DFT results

| compound | space group | theory | bulk modulus [GPa] |
|---|---|---|---|
| In3Ga2P4As | Imm2, No. 44 | PET-OMAD-S+D3(BJ) (machine-learned potential) | 72 |
| In4As3Sb | P-43m, No. 215 | PET-MAD-S 1.6 (machine-learned potential) | 52 |
| Pd6Pt2GeSi7 | Pm, No. 6 | PET-MAD-S 1.6 (machine-learned potential) | 153 |
| Zn3SeTe2 | Cm, No. 8 | PET-OMat-S+D3(BJ) (machine-learned potential) | 52 |
| Ru2GeSi | P21, No. 4 | PBEsol | 212 |
| Ca2Y2CAs2 | P-6m2, No. 187 | SevenNet-l3i5 (machine-learned potential) | 63 |
| PdNiSi2 | Pmn21, No. 31 | PBE | 157 |
| YInSi2O7 | C2, No. 5 | PBEsol | 147 |
| YSc3In4Al4N12 | P3m1, No. 156 | SevenNet-0+D3(BJ) (machine-learned potential) | 179 |
| CuAu7 | Fm-3m, No. 225 | MACE-MPA-0 (machine-learned potential) | 133 |
| Sc2AlGaN4 | Cm | PBE | 198 |
| FeNiF4 | Cmmm, No. 65 | PBEsol | 115 |
| Hf2SnS3Se3 | Cm | PET-OMat-S+D3(BJ) (machine-learned potential) | 39 |
| HfZrSSe3 | Pm, No. 6 | PBE+D3(BJ) | 37 |
| Hf3ZrSi4S4 | I4mm, No. 107 | PET-MAD-S 1.6+D3(BJ) (machine-learned potential) | 136 |
| TaSiC2 | P63mc, No. 186 | PBEsol | 210 |